Formula; Case; Functional; Remark; Fragmentation energy at 0 K [eV]
gas-phase fragmentation of IrHCl₃⁺ to H⁺ and neutral IrCl₃; -; ωB97M-V//ωB97X-D3(BJ); not checked against measurements; 6.79
gas-phase fragmentation of the WI₆⁻ anion to WI₅⁻ and atomic iodine; -; ωB97M-V//ωB97X-D3(BJ); "not checked against measurements; far from the other functionals"; 0.90
gas-phase reaction POF⁻ → PO + F⁻; -; ωB97M-V//ωB97X-D3(BJ); not checked against measurements; 3.02
gas-phase dissociation V(NMe2)⁻ → V + NMe2⁻; -; ωB97M-V//ωB97X-D3(BJ); "not checked against measurements; a ground state's spin is unsure"; 2.97
gas-phase fragmentation of PtBr₂⁺ to Br⁺ and neutral PtBr; -; ωB97M-V//ωB97X-D3(BJ); "not checked against measurements; a ground state's spin is unsure"; 4.36
the gas-phase dissociation AlBr3(PMe3)⁺ → AlBr3⁺ + PMe3; -; ωB97M-V//ωB97X-D3(BJ); not checked against measurements; 2.98
gas-phase dissociation ReO(NMe2)⁻ → ReO⁻ + NMe2; -; ωB97M-V//ωB97X-D3(BJ); not checked against measurements; 3.51
gas-phase dissociation dmap⁺ (rearranged) → CH2NMe2⁺ + MeCHO; parent molecule: 1-dimethylamino-2-propoxyl radical; ωB97M-V//ωB97X-D3(BJ); not checked against measurements; 0.71
gas-phase reaction SiH₂F⁻ → SiH₂ + F⁻; -; ωB97M-V//ωB97X-D3(BJ); not checked against measurements; 3.47
fragmentation of gas-phase MnI(CO)₃⁺ to CO⁺ and neutral MnI(CO)₂; -; ωB97M-V//ωB97X-D3(BJ); "not checked against measurements; far from the other functionals"; 8.01
gas-phase dissociation (SiMeCl2)2⁻ → CH3SiCl2SiCl2CH2 + H⁻; parent molecule: 1,1,2,2-tetrachloro-1,2-dimethyldisilane; ωB97M-V//ωB97X-D3(BJ); not checked against measurements; 4.12
gas-phase dissociation Mo(NtBu)2Br2⁺ → Mo(NtBu)Br2 + NtBu⁺ (rearranged); -; ωB97M-V//ωB97X-D3(BJ); "not checked against measurements; the double hybrid and the other functionals disagree"; 1.99